Calculated properties

HISS predicts that substitutional Zn on the Y site in cubic Y2O3 (Y site with O coordination number 6 and average bond distance 2.28 Å, supercell moment 3 μB for charge +2, 2 μB for charge +1, metastable atomic arrangement for charge +1) (remark: the same atoms are lower as another defect; the spin is unsure; such values missed their lab check) has an Eem for electron capture at q = +2 (vertical, if radiative) of 3.97 eV. LAK on r2SCAN geometries predicts that a Ga atom (bonded to 4 O at 1.83 to 1.88 Å) in a-Ga-Zn-O (cation ratio Ga:Zn = 1:2) (quenched structure 3, no defects) (remark: such values missed their lab check; a learned potential made the glass) has a gallium-71 quadrupolar coupling C_Q of 17.0 MHz. r2SCAN meta-GGA predicts that an In atom (bonded to 6 O; 3.98 Å from the defect) at an O vacancy holding one H (charge -1; as H on metal; the missing O was bonded to 5 Zn; nearest metals Zn at 1.8 Å, Zn at 1.9 Å, Zn at 2.1 Å, Zn at 2.2 Å and Zn at 2.3 Å) in a-In-Zn-O (cation ratio In:Zn = 1:2) (remark: such values missed their lab check, which had only other elements; a learned potential made the glass; it may ionize in a larger cell; metals trap two of the electrons, and in HSE06 such forms are almost never as stable as charge +1) has a ¹¹⁵In quadrupolar coupling constant C_Q of 177 MHz and an asymmetry ηQ of the quadrupole coupling tensor of 0.82. DD-r2SCAN gives substitutional F on the N site paired with substitutional Sc on the Ga site in GaN (spin state with total moment 1 μB for defect charge +1 and 0 μB for defect charge 0) (remark: one charge is never the lowest (negative U); it has rearranged away from the named sites) a generalised configuration coordinate offset ΔQ between the +1 and 0 charge states of 4.13 amu^½ Å and a ΔR_max between charge states +1 and 0 of 0.53 Å. PBE0-D3(BJ)/SMD//B3LYP-D4 predicts that the Si(GeH3)(OH)2-GeH3 + HO2⁻ reaction in aqueous solution (Si–Ge bond oxidation, SiGe cluster model) (cluster-continuum, 1 added explicit waters, etchant at 1 M, stepwise oxidative path) (remark: this method missed its lab check; with so few waters the separated reactants lie too high, so the etchant seems too reactive) has a free energy of the pre-reaction complex with respect to the isolated reactants at 25 °C of -16.0 kJ/mol, a ΔG of TS1 for Si-O bond formation at 25 °C with respect to the separate reactants of 19.2 kJ/mol, a free energy of the adduct intermediate relative to the isolated reactants at 25 °C of -16.1 kJ/mol, a ΔG‡ of TS2 measured from the separated reactants at 25 °C (Ge–O formation with Si–Ge and O–O scission and H transfer) of -5.8 kJ/mol and a ΔG of the product complex vs. separated reactants (25 °C) of -468.8 kJ/mol. DLPNO-CCSD(T)/CBS//B3LYP-D4 plus ωB97M-V/SMD solvation predicts that aqueous-phase rupture of the Si-H bond of the Si model Si(SiH3)2(OH)-H by HF accompanied by H3O⁺ (explicit solvation by 3 extra waters, 1 molar etchant in preassociated form, associative channel) (remark: this method missed its lab check; the change with temperature is unreliable) has a log10(k_Eyring/s⁻¹) per bond at 80 °C with 1 mol/L pre-associated etchant of 0.5. HSE06 on r2SCAN geometries predicts that an O atom (bonded to 4 In; 3.81 Å from the defect) at an O vacancy holding one H (charge -1; as H on metal; the missing O was bonded to 4 In; nearest metals In at 1.6 Å, In at 2.0 Å, In at 2.3 Å, In at 2.7 Å and In at 3.8 Å) in In-Ga-Zn oxide (amorphous, 4:1:1 metal atomic ratio) (remark: such values missed their lab check; a learned potential made the glass; it may ionize in a larger cell; metals trap two of the electrons, and in HSE06 such forms are almost never as stable as charge +1) has a NQCC C_Q for ¹⁷O of -1.74 MHz. DFT (PBEsol) predicts that a single Y atom adsorbed on Mo(110) (remark: the same calculation in r2SCAN+rVV10 missed its lab check on barriers) has a hopping barrier along the easiest diffusion direction of 0.195 eV.